Simulation summary

## MnSc2TeO8 (Cmmm), (021) surface, ending in half a plane of TeO2 over O, from the bulk band edges
HSE06 results
electron affinity: 4.60 eV

## YPdPt2 (P4/mmm), (100) surface, PdPt-terminated, with YPt beneath
r2SCAN results
work function: 4.99 eV